Calculated properties

With GGA-PBEsol, we obtain for AcSCl (space group F-43m) a static εr of 12.2.

Calculations on CsAlSe3 (space group Cc) with GGA-PBEsol yield a direction-averaged hole mass mh (harmonic mean) of 1.271 m_e.

Calculations on Ge2SSe (space group I41/amd) (at 2 GPa) with r²SCAN yield a lattice constant a of 5.463 angstrom, a unit-cell parameter c of 10.90 angstrom, a volumetric mass density of 5.232 g cm⁻³, a mean NN distance of 2.675 angstrom and a ⟨d⟩ from the Ge site to its 6 NNs of 2.730 angstrom.

Calculations on NbRh2Pd (space group P4/mmm) with r²SCAN yield a room-temperature resistivity of 19.7 micro-ohm cm.

With Hartree-Fock, we obtain for In2Al2P3Sb (space group Pmm2) (cell parameters taken from In2Al2P3As) a calculated band gap of 6.00 eV.

Calculations on ordered Ga2Te2.5Se0.5 (space group Cm) with r²SCAN (remark: doubtful: it includes the strain energy of another functional's geometry) yield an E_form of -0.35 eV per atom.

Calculations on PtNi2Pb (space group I-4m2) with rMS-RPBEl yield an electronic DOS in a window of about ±0.2 eV centered on the Fermi energy of 0.856 states/eV per atom and a Fermi-surface average of vF of 3.400 10⁵ m/s.

Calculations on MnPtO4 (space group I41md) with GGA-PBEsol (remark: not the ground state) yield an electronic DOS in a window of about ±0.4 eV centered on the Fermi energy of 0.366 states/eV per atom, a spin polarization near EF of 32.22 % and a highest spin moment of any atom of 2.415 μ_B.

With HSE, we obtain for Cu2ZrAs2 (space group P-3m1) a volume per atom of 17.2 Å³/atom.

Calculations on MnAl2Te4 (space group I-42m) (shear strain of +1.12% between the [001] and [110] directions) with HSE yield a calculated band gap of 2.04 eV.

Calculations on CaCdYZn (space group P4mm) with PET-OMat-S (machine-learned potential) yield an elastic stiffness coefficient c44 of 31.27 GPa, a Poisson's ratio (Voigt–Reuss–Hill average) of 0.246, a polycrystalline longitudinal sound velocity of 3.896 km/s, an aggregate shear-wave velocity VS of 2.263 km/s and a Debye temperature derived from elastic moduli of 253.7 K.

With GGA-PBEsol, we obtain for Zr2TaAuN (space group P4/mmm) an E_form of -0.92 eV per atom.